First-principles data

Q: What does GGA-PBEsol give for monoclinic FeNiB8 [C2/m]?
A: The mean distance from the Ni site to its 12 nearest neighbours is 2.167 Å.

Task: estimate the GGA-PBE result for monoclinic Ni3Au2Ag3Sn4 [P2/m].
Answer: mean distance from the Ni site to its 12 nearest neighbours 2.959 Å

Task: estimate the GGA-PBE result for monoclinic RuNi [P2/m].
Answer: mean distance from the Ni site to its 12 nearest neighbours 2.595 Å